First-principles data

Calculations on an O vacancy near the interface between amorphous HfO2 and monolayer WSe2, HfO2 on top (3.5 Å into the amorphous HfO2 from interface 2, at a site bonded to 4 Hf) with r²SCAN+rVV10 (remark: one site in one model; shallow levels aren't counted; a lower structure may be missing) yield an energetically favoured defect charge q throughout the energy gap of single-layer WSe2 of 2 e.